DFT-r2SCAN gives rhombohedral CuSr in R-3m a formation energy of -0.1 eV per atom.
DFT-r2SCAN predicts that orthorhombic AgCa<sub>2</sub>Ga in Amm2 has a formation energy of -0.4 eV per atom.
DFT-r2SCAN predicts that rhombohedral As<sub>2</sub>Cu<sub>4</sub>Eu in R-3m has a formation energy of -0.4 eV per atom.
r2SCAN+rVV10 gives orthorhombic Li<sub>4</sub>S<sub>4</sub>Ti in I222 a formation energy of -1.4 eV per atom.
DFT-r2SCAN gives monoclinic F<sub>5</sub>LiMg<sub>2</sub> in P2<sub>1</sub>/m a formation energy of -3.6 eV per atom.
DFT-r2SCAN gives hexagonal BiPd in P6<sub>3</sub>/mmc a formation energy of -0.3 eV per atom.
DFT-r2SCAN predicts that trigonal F<sub>6</sub>Na<sub>2</sub>Sn in P-31m has a formation energy of -2.9 eV per atom.
r2SCAN+rVV10 predicts that Th2RuSnGe2 in Imm2 has a formation energy of -0.6 eV per atom.
r2SCAN+rVV10 gives TlInCl6 in R-3 a formation energy of -1.1 eV per atom.
DFT-r2SCAN predicts that cubic CaPt<sub>3</sub> in Pm-3m has a formation energy of -0.6 eV per atom.
BEEF-vdW gives tetragonal Eu<sub>2</sub>F<sub>2</sub>Te in I4/mmm a formation energy of -3.0 eV per atom.
DFT-r2SCAN gives tetragonal As<sub>2</sub>CsW<sub>2</sub> in I4/mmm a formation energy of -0.2 eV per atom.
DFT-r2SCAN gives Ni2GaGe2Sb in R-3m a formation energy of -0.2 eV per atom.
DFT-r2SCAN gives zinc-blende BeS a formation energy of -1.2 eV per atom. When it is measured, the formation enthalpy is -55.8 kcal/mol, or -1.21 eV/atom (298 K).
DFT-r2SCAN gives cubic K<sub>2</sub>Pb<sub>2</sub>S<sub>3</sub> in I2<sub>1</sub>3 a formation energy of -1.0 eV per atom.
DFT-r2SCAN predicts that tetragonal CsCu<sub>4</sub>Se<sub>2</sub>Te in P4/mmm has a formation energy of -0.4 eV per atom.